Computed values

r2SCAN+rVV10 run on unsupported 8-cation-layer (101) slab cleaved from ferroelectric o-HfO2 (Pca21), polar axis c, at -1.5% biaxial strain, bare (remark: not checked against measurements; it may have no barrier to the lower form; only metastable) finished: average bond length d_avg of O coordinated to 2 metal atoms at the surface with positive polarization charge = 2.02 Å, average Bader charge of O_2c on the P+ surface = -1.32 e, average bond length d_avg of O coordinated to 3 metal atoms at the surface with positive polarization charge = 2.14 Å, average Bader charge of O_3c on the P+ surface = -1.31 e
r2SCAN+rVV10 run on antipolar Pbca Hf0.5Zr0.5O2 (211) slab in vacuum (5 cation layers), indexed on a 10.0 × 5.2 × 5.1 Å cell, Hf and Zr in alternate planes, with 4 × (O replaced by NH) on each face per 90 Å² cell (remark: not checked against measurements; sensitive to the arrangement of H) finished: average bond length of 2-fold coordinated O at the surface with the higher vacuum level = 2.01 Å, average Bader charge of 2-fold cation-coordinated oxygen at the higher-vacuum-level surface = -1.28 e, average bond length of 3-fold coordinated O at the surface with the higher vacuum level = 2.15 Å, average Bader charge of 3-fold cation-coordinated oxygen at the higher-vacuum-level surface = -1.34 e, average bond length of 4-fold coordinated O at the surface with the higher vacuum level = 2.18 Å, average Bader charge of 4-fold cation-coordinated oxygen at the higher-vacuum-level surface = -1.35 e
r2SCAN+rVV10 run on free-standing GeO2(100) (α-PbO2-type parent phase, Pbcn, No. 60, thickness of 2 cation layers), indexed on a 4.3 × 5.3 × 4.8 Å cell, bare (remark: not checked against measurements; the film left that phase as it relaxed, and what it became depends on the search) finished: average bond length d_avg of surface O coordinated to 2 metal atoms = 1.75 Å, average Bader charge of 2-fold coordinated surface O = -1.18 e, average bond length d_avg of surface O coordinated to 3 metal atoms = 1.91 Å, average Bader charge of 3-fold coordinated surface O = -1.28 e